DFT results

We ran HSEsol on Cu2ZnSiPo4 (I-4) and found that its volume is 28.9 Å³/atom.

When Cl2 Cs1 Li1 (P4/mmm) is calculated with r2SCAN, the magnetic moment is 0.00 μB/atom.